First-principles data

crystal; space group; functional; atomic volume [A^3/atom]
Ba₄N₄Ti; P1̄, no. 2; r2SCAN; 21.2